## cleavage of the Ti-N bond by aqueous F⁻ in the Ti(OH)$_{3}$-NHTi(OH)$_{3}$ cluster model of an oxidized Ti nitride surface, 1 M etchant, 3 more waters treated explicitly, bond from the metal to the incoming group forms first
LC-ωPBE-D3(BJ)/SMD//B3LYP-D4 results
remark: this method missed its lab check; the change with temperature is unreliable; the metal has fewer neighbors than in many solids, so may react far more easily than its film; the metal may hold too few waters; ωB97M-V's barriers on metals are below measured ones; forms with a further bridge, which can be much lower, were left out
per-bond log10 TST rate (rate in s⁻¹) for 1 M etchant at T = 80 °C: 8.3

## HF$_{2}$⁻-mediated Sc–O bond scission in the Sc$_{2}$O$_{3}$ model cluster Sc(OH)F(H$_{2}$O)-OSc(OH)$_{2}$(H$_{2}$O) in water, 1 M etchant, 3 more waters treated explicitly, bond from the metal to the incoming group forms first
ωB97M-V/C-PCM//B3LYP-D4 results
remark: this method missed its lab check; the metal has fewer neighbors than in many solids, so may react far more easily than its film; the metal may hold too few waters; ωB97M-V's barriers on metals are below measured ones; forms with a further bridge, which can be much lower, were left out
per-bond log10 TST rate (rate in s⁻¹) for 1 M etchant at T = 25 °C: 1.9

## aqueous cleavage of the Si-B bond of SiH2(OH)-BH3⁻ (a cluster model of boron-doped silicon) by water (helped by H3PO4), direct mechanism with no adduct intermediate, 3 additional explicit waters, etchant concentration 1 mol/L
ωB97M-V/C-PCM//B3LYP-D4 results
remark: this method missed its lab check; the change with temperature is unreliable
per-bond log10 TST rate (rate in s⁻¹) for 1 M etchant at T = 80 °C: 0.6
per-bond log10 TST rate (rate in s⁻¹) for 1 M etchant at T = 160 °C: 1.1

## the aqueous cleavage of the Hf-N bond of Hf(OH)3-NHHf(OH)3 (a cluster model of the oxidised surface of a nitride of Hf) by F⁻, 3 further explicit waters, etchant at 1 mol/L, a path on which the metal first binds the new group
ωB97M-V/C-PCM//B3LYP-D4 results
remark: this method missed its lab check; the change with temperature is unreliable; the metal has fewer neighbors than in many solids, so may react far more easily than its film; the metal may hold too few waters; ωB97M-V's barriers on metals are below measured ones; forms with a further bridge, which can be much lower, were left out
per-bond log10 TST rate (rate in s⁻¹) for 1 M etchant at T = 80 °C: 3.0

## the aqueous cleavage of the Si-O bond of Si(NH2)(OH)2-OSiH3 (a cluster model of silicon oxynitride) by HF with HCl, 3 further explicit waters, etchant at 1 mol/L, its parts already together, associative path
r2SCAN-D4/SMD//B3LYP-D4 results
remark: this method missed its lab check; the change with temperature is unreliable; probably overstates the barrier, as another protonated group would leave first
log10 of the reaction rate per bond in 1/s from the Eyring equation at 80 °C with the preassociated etchant complex at 1 M: 6.7

## HF$_{2}$⁻-induced splitting of the Si–Si linkage in SiH(OH)$_{2}$-SiH$_{3}$ (a molecular model of silicon) in water with NH$_{4}$⁺ present, reactants plus 3 explicit H2O, preformed etchant complex conc. 1 M, associative mechanism
LC-ωPBE-D3(BJ)/SMD//B3LYP-D4 results
remark: this method missed its lab check; the change with temperature is unreliable
log10 of the reaction rate per bond in 1/s from the Eyring equation at 80 °C with the preassociated etchant complex at 1 M: -0.2

## aqueous-phase H$_{3}$O⁺-promoted hydrolysis of the Si–O linkage in Si(OH)$_{2}$F-OH, extra explicit waters: 3, etchant: 1 M, mechanism: associative
PBE0-D3(BJ)/SMD//B3LYP-D4 results
remark: this method missed its lab check; the change with temperature is unreliable; probably too high, as the hydronium must stay beside the bond
per-bond log10 TST rate (rate in s⁻¹) for 1 M etchant at T = 80 °C: 1.6
per-bond log10 TST rate (rate in s⁻¹) for 1 M etchant at T = 160 °C: 1.7

## aqueous cleavage of the Ge-O bond of Ge(GeH3)(OH)2-OGeH3 (a cluster model of germanium's native oxide) by F⁻, extra explicit waters: 3, etchant: 1 M, mechanism: associative
r2SCAN-D4/SMD//B3LYP-D4 results
remark: this method missed its lab check; the change with temperature is unreliable
per-bond log10 TST rate (rate in s⁻¹) for 1 M etchant at T = 80 °C: 1.6

## aqueous oxidation of the Si-Si bond of SiF3-SiH2BH3⁻ (a cluster model of boron-doped silicon) by HO2⁻, 3 more waters included explicitly, 1 mol dm⁻³ etchant, oxidation proceeds stepwise
PBE0-D3(BJ)/SMD//B3LYP-D4 results
remark: this method missed its lab check; the change with temperature is unreliable; continuum solvation is poor at so high a charge
per-bond log10 TST rate (rate in s⁻¹) for 1 M etchant at T = 80 °C: 7.1

## Si-C bond oxidation of Si(OH)$_{2}$F-CH$_{2}$SiH$_{3}$ (cluster model for SiC or SiCO) by aqueous peroxyacetic acid, 3 more waters included explicitly, 1 mol dm⁻³ etchant, oxidation proceeds stepwise
r2SCAN-D4/SMD//B3LYP-D4 results
remark: this method missed its lab check; the change with temperature is unreliable
per-bond log10 TST rate (rate in s⁻¹) for 1 M etchant at T = 80 °C: -2.0

## bond-breaking attack by aqueous HF, with HCl present, on the Si–O bond of the low-k SiOCH model cluster Si(CH$_{3}$)(OH)$_{2}$–OSi(OH)$_{3}$, reactants plus 3 explicit H2O, preformed etchant complex conc. 1 M, associative mechanism
LC-ωPBE-D3(BJ)/SMD//B3LYP-D4 results
remark: this method missed its lab check; the change with temperature is unreliable
log10 of the reaction rate per bond in 1/s from the Eyring equation at 80 °C with the preassociated etchant complex at 1 M: 4.0

## aqueous oxidation of the Si(OH)F-Si back bond at an edge site of an H-capped Si10 cluster modelling silicon (100), by H$_{2}$O$_{2}$ with HF, multi-step oxidation pathway, 3 extra explicit waters, 1 mol L⁻¹ pre-associated etchant
PBE0-D3(BJ)/SMD//B3LYP-D4 results
remark: this method missed its lab check; the change with temperature is unreliable
log10 of the reaction rate per bond in 1/s from the Eyring equation at 80 °C with the preassociated etchant complex at 1 M: 3.1

## wet-etch step in which aqueous F⁻ breaks the Ti-O bond of the TiO$_{2}$ cluster model Ti(OH)$_{3}$-OTi(OH)$_{3}$, 1 M etchant, 3 more waters treated explicitly, bond from the metal to the incoming group forms first
PBE0-D3(BJ)/SMD//B3LYP-D4 results
remark: this method missed its lab check; the change with temperature is unreliable; the metal has fewer neighbors than in many solids, so may react far more easily than its film; the metal may hold too few waters; ωB97M-V's barriers on metals are below measured ones; forms with a further bridge, which can be much lower, were left out
per-bond log10 TST rate (rate in s⁻¹) for 1 M etchant at T = 80 °C: 3.6

## HCl-induced Sc–O bond scission in Sc(OH)$_{2}$(H$_{2}$O)-OSi(OH)$_{3}$ (a cluster representing scandium silicate) in water, via initial addition of the incoming ligand to the metal, 1 M etchant as a preformed complex, 3 added explicit waters
r2SCAN-D4/SMD//B3LYP-D4 results
remark: this method missed its lab check; the change with temperature is unreliable; the metal has fewer neighbors than in many solids, so may react far more easily than its film; the metal may hold too few waters; ωB97M-V's barriers on metals are below measured ones; forms with a further bridge, which can be much lower, were left out
log10 of the reaction rate per bond in 1/s from the Eyring equation at 80 °C with the preassociated etchant complex at 1 M: 5.1

## wet chemical oxidation of the In-N bond in InN (cluster model InCl$_{2}$(H$_{2}$O)-NH$_{2}$) by aqueous H$_{2}$O$_{2}$, 3 more waters included explicitly, 1 mol dm⁻³ etchant, oxidation proceeds stepwise
ωB97M-V/C-PCM//B3LYP-D4 results
remark: this method missed its lab check; the change with temperature is unreliable; probably too high, as this functional overestimates saddles with a long O-O bond; the metal has fewer neighbors than in many solids, so may react far more easily than its film; the metal may hold too few waters; ωB97M-V's barriers on metals are below measured ones
per-bond log10 TST rate (rate in s⁻¹) for 1 M etchant at T = 80 °C: -8.6

## the aqueous oxidation of the Ge-H bond of GeH2(SiH3)-H (a cluster model of SiGe) by H2O2 with F⁻, 3 further explicit waters, etchant at 1 mol/L, its parts already together, one-step oxidation
PBE0-D3(BJ)/SMD//B3LYP-D4 results
remark: this method missed its lab check; the change with temperature is unreliable; B3LYP-D4 and ωB97M-V disagree, so the saddle may be misplaced; ωB97M-V's barriers for Ge and SiGe are far above those from measured etch rates
log10 of the reaction rate per bond in 1/s from the Eyring equation at 80 °C with the preassociated etchant complex at 1 M: -7.8

## the aqueous cleavage of the Ti-O bond of Ti(OH)F2-OTi(OH)3 (a cluster model of TiO2) by HCl, 3 further explicit waters, etchant at 1 mol/L, its parts already together, a path on which the metal first binds the new group
PBE0-D3(BJ)/SMD//B3LYP-D4 results
remark: this method missed its lab check; the change with temperature is unreliable; the vibrations don't confirm a saddle; the metal has fewer neighbors than in many solids, so may react far more easily than its film; the metal may hold too few waters; ωB97M-V's barriers on metals are below measured ones; forms with a further bridge, which can be much lower, were left out
log10 of the reaction rate per bond in 1/s from the Eyring equation at 80 °C with the preassociated etchant complex at 1 M: 4.9

## reaction of the NH$_{2}$O⁻ ion with GeH$_{2}$(SiH$_{3}$)-H (a cluster model of SiGe) in water that breaks the Ge-H bond, extra explicit waters: 3, etchant: 1 M, mechanism: associative
r2SCAN-D4/SMD//B3LYP-D4 results
remark: this method missed its lab check; the change with temperature is unreliable; ωB97M-V's barriers for Ge and SiGe are far above those from measured etch rates
per-bond log10 TST rate (rate in s⁻¹) for 1 M etchant at T = 80 °C: -4.9

## Si-O scission by HF(aq) + H$_{3}$O⁺(aq) in SiF$_{3}$-OHf(OH)$_{3}$ (Hf silicate cluster), reactants plus 3 explicit H2O, preformed etchant complex conc. 1 M, associative mechanism
r2SCAN-D4/SMD//B3LYP-D4 results
remark: this method missed its lab check; the change with temperature is unreliable; the metal has fewer neighbors than in many solids, so may react far more easily than its film; the metal may hold too few waters; forms with a further bridge, which can be much lower, were left out
log10 of the reaction rate per bond in 1/s from the Eyring equation at 80 °C with the preassociated etchant complex at 1 M: 6.9

## scission of the Sn-O linkage in Sn(OH)$_{3}$-OIn(OH)$_{2}$(H$_{2}$O), a cluster model for an oxide containing In, Ga, Zn or Sn such as IGZO or ITO, by HF in water, 1 M etchant, 3 more waters treated explicitly, bond from the metal to the incoming group forms first
PBE0-D3(BJ)/SMD//B3LYP-D4 results
remark: this method missed its lab check; the change with temperature is unreliable; the metal has fewer neighbors than in many solids, so may react far more easily than its film; the metal may hold too few waters; ωB97M-V's barriers on metals are below measured ones; forms with a further bridge, which can be much lower, were left out
per-bond log10 TST rate (rate in s⁻¹) for 1 M etchant at T = 80 °C: 5.7

## the aqueous cleavage of the Si-H bond of SiH2(NH2)-H (a cluster model of hydrogen-rich nitride or polysilazane) by OH⁻, 3 further explicit waters, etchant at 1 mol/L, associative path
LC-ωPBE-D3(BJ)/SMD//B3LYP-D4 results
remark: this method missed its lab check; the change with temperature is unreliable
per-bond log10 TST rate (rate in s⁻¹) for 1 M etchant at T = 80 °C: 4.2

## Si-O hydrolysis step in acidic wet etching of SiO$_{2}$ (modeled by the Si(OH)$_{2}$F-OSi(OH)$_{3}$ cluster) with aqueous H$_{3}$O⁺, extra explicit waters: 6, etchant: 1 M, mechanism: associative
LC-ωPBE-D3(BJ)/SMD//B3LYP-D4 results
remark: this method missed its lab check; the change with temperature is unreliable; probably too high, as the hydronium must stay beside the bond
per-bond log10 TST rate (rate in s⁻¹) for 1 M etchant at T = 80 °C: 1.6
per-bond log10 TST rate (rate in s⁻¹) for 1 M etchant at T = 160 °C: 1.5

## the aqueous cleavage of the Cd-Te bond of Cd(OH)(H2O)2-TeH (a cluster model of CdTe) by water, 3 further explicit waters, in pure water, hydrolysis
LC-ωPBE-D3(BJ)/SMD//B3LYP-D4 results
remark: this method missed its lab check; the change with temperature is unreliable; the metal has fewer neighbors than in many solids, so may react far more easily than its film; the metal may hold too few waters; ωB97M-V's barriers on metals are below measured ones
decadic logarithm of the Eyring–Polanyi rate per bond in s⁻¹ at 80 °C in neat water: 3.1
decadic logarithm of the Eyring–Polanyi rate per bond in s⁻¹ at 160 °C in neat water: 3.1

## cleavage of the Si–Br bond in the Si(SiH$_{3}$)$_{3}$–Br cluster model of halogen-etched silicon by OH⁻ in aqueous solution, direct mechanism with no adduct intermediate, 2 additional explicit waters, etchant concentration 1 mol/L
ωB97M-V/C-PCM//B3LYP-D4 results
remark: this method missed its lab check; the change with temperature is unreliable; rough, as its top isn't a saddle
per-bond log10 TST rate (rate in s⁻¹) for 1 M etchant at T = 80 °C: 6.6